{"formula": "triclinic Zr3Hf3C", "sg": "P1", "xc": "r2SCAN+SOC", "enthalpy of formation [eV atom⁻¹]": -0.28}
{"formula": "monoclinic ZnMg3SeTe3", "sg": "Cm", "case": "-1.5% (100) biaxial strain", "xc": "DFT-r2SCAN", "softest optical mode frequency at q = 0 (negative if unstable) [cm⁻¹]": 41.39}
{"formula": "monoclinic GeZrSnO6", "sg": "Cm", "xc": "BEEF-vdW", "direction-averaged hole mass m_h (harmonic mean) [m_e]": 3.991}
{"formula": "trigonal SnTi2S5Se", "sg": "P3m1", "xc": "r2SCAN+rVV10", "enthalpy of formation [eV atom⁻¹]": -1.20}